Simulation summary

With PBEsol on HSE06 geometries, we obtain for tungsten at a substitutional site (WC) in cubic carbon in Fd-3m, No. 227 (charge +1, spin 1/2, about D2d symmetry, nucleus: W with 12 C at 1.86 to 2.60 Å, part of the defect and with the most spin) (remark: transition-metal guests' couplings missed their lab check; the orbital term is left out, and may be large; the isotropic part lacks core polarization) an axial hyperfine parameter b for ¹⁸³W (with A∥ = a + 2b) of -29.0 MHz.
With r²SCAN, we obtain for an O atom (bonded to 3 Ga; 3.57 Å from the defect) at interstitial H (charge -1; as H on metal; nearest metals Ga at 1.7 Å, Ga at 1.8 Å, Ga at 2.6 Å, Ga at 2.9 Å and Ga at 3.2 Å) in Ga2O3 in the amorphous phase (remark: not checked against measurements; a learned potential made the glass; usually not the lowest form at this charge; without the cell's charged background, about 0.2 eV higher per unit of positive charge; with the core hole its sign may differ) an initial-state O 1s core-level binding energy shift relative to the O average in the defect-free film of -0.18 eV and a defect-induced initial-state shift in the O 1s binding energy of the same atom of -0.96 eV.
With r2SCAN ΔSCF, we obtain for an O atom (bonded to 2 Mo at 1.97 to 2.08 Å and 1 La at 2.21 Å; bonded to the added La; 1.3 Å outside the electrode's outer plane) at La on Mo's site (1.6 Å into the amorphous SiO2 from the electrode's outer plane) in a stack of Mo(110)/a-SiO2/Mo(110) MIM structure with 1.8 added oxygen atoms per nm² (remark: atoms' shifts narrowly missed their lab check; one small model of the interface; the stack has a lower, rebuilt form; includes a wider rearrangement of the stack; atoms move off their sites; the shift's zero is unsure by a few tenths of an eV) an O 1s XPS chemical shift from the mean binding energy 3–5.5 Å from the metal electrode in defect-free amorphous SiO2 of -2.34 eV.
Calculations on an O atom (neighbours Zn at 1.94 Å (which has 4 O), Zn at 2.03 Å (4 O), Zn at 2.11 Å (4 O), In at 2.13 Å (6 O); 3.46 Å from the defect) at an O vacancy (charge +2; the missing O was bonded to 2 In and 2 Zn; nearest metals Zn at 2.1 Å, In at 2.2 Å, In at 2.3 Å, Zn at 2.5 Å and Ga at 2.7 Å) in amorphous InGaZnO4 (cooled at 3 K/ps) with LAK on r2SCAN geometries (remark: such values missed their lab check; a learned potential made the glass; includes a lasting rearrangement of the glass) yield a C_Q(¹⁷O) of -2.95 MHz and an electric field gradient asymmetry parameter of 0.45.